We ran rev-vdW-DF2 on the band of the symmetric C-H stretch of CH3 bonded to N (2 modes per cell) at the reacting site before the step O-H* + O-SiMe2(NMe2)* → (O)2SiMe2* + HNMe2 (earlier: SiMe2(NMe2)2 binds at O-H and loses NMe2 as HNMe2) on amorphous SiO2 with 4.1 OH per nm² (1.5 nm² cell) (remark: one small patch, and a learned potential made the glass) and found that its d_avg of the bonds involved in the stretching mode is 1.107 Å. When the band of the Ge-Cl stretch of Cl bonded to Ge (one mode per cell) at the reacting site before the step H(g) + Cl* → HCl(g) (at a surface Ge atom next to Ge) on Si(001)(2×1)-Cl (simulation cell of 2.4 nm²) is calculated with rev-vdW-DF2, the d_avg of the bonds involved in the stretching mode is 2.179 Å.